We ran optB88-vdW//r²SCAN+rVV10 on the reaction Ru(dmbd)(CO)3 → Ru(dmbd)(CO)2* + CO* (Ru(dmbd)(CO)3 = tricarbonyl(2,3-dimethylbutadiene)ruthenium) on 0.25 ML O(hcp)/Ru(0001) in the (2×2) phase (slab cell with a surface area of 1.01 nm²) (remark: not checked against measurements) and found that its reaction energy to the adsorbed products, relative to the separated reactants is -3.06 eV.